Calculated properties

Formula  Method  Remark  Result
CH2CC* → CH2* + C2* on TaN(10-11) (ε phase, N-term.)  harmonic transition-state theory on rev-vdW-DF2  this method missed its lab check on barriers  log10 of the forward rate coefficient in s⁻¹ at 200 °C -1.4; log10 of the forward rate coefficient in s⁻¹ at 300 °C 1.2; log10 of the forward rate coefficient in s⁻¹ at 400 °C 3.0; log10 of the reverse rate coefficient in s⁻¹ per surface site at 300 °C, for unit coverages of the reacting species 0.1
the reaction AlCpI2* → AlCpI* + I* on Al-terminated Al3Ti(110)  harmonic transition-state theory on RPBE//rev-vdW-DF2  no saddle was found on the path  log10 of the forward rate coefficient in s⁻¹ at 200 °C 13.0; log10 of the forward rate coefficient in s⁻¹ at 300 °C 13.1; log10 of the forward rate coefficient in s⁻¹ at 400 °C 13.1; log10 of the reverse rate coefficient in s⁻¹ per surface site at 300 °C, for unit coverages of the reacting species 11.8; base-10 logarithm of the reactive sticking coefficient at 300 °C 0.0
*CH3CH2CHCH2 → *CH3CHCHCH2 + *H over Ru(10-15)  harmonic transition-state theory on r2SCAN+rVV10//rev-vdW-DF2  the same calculation in rev-vdW-DF2 missed its lab check on barriers  log10 of the forward rate coefficient in s⁻¹ at 200 °C 12.2; log10 of the forward rate coefficient in s⁻¹ at 300 °C 12.4; log10 of the forward rate coefficient in s⁻¹ at 400 °C 12.6; log10 of the reverse rate coefficient in s⁻¹ per surface site at 300 °C, for unit coverages of the reacting species 5.8; base-10 logarithm of the reactive sticking coefficient at 300 °C 0.0
reaction Mo(CH2CHCH2)Cp(CO)* → Mo(CH2CHCH2)(CO)* + (Cp)* on Mo(321)  harmonic transition-state theory on r2SCAN+rVV10//rev-vdW-DF2  the same calculation in rev-vdW-DF2 missed its lab check on barriers; the saddle is mainly another motion than the bond's breaking  log10 of the forward rate coefficient in s⁻¹ at 200 °C 10.7; log10 of the forward rate coefficient in s⁻¹ at 300 °C 11.1; log10 of the forward rate coefficient in s⁻¹ at 400 °C 11.3; log10 of the reverse rate coefficient in s⁻¹ per surface site at 300 °C, for unit coverages of the reacting species 4.3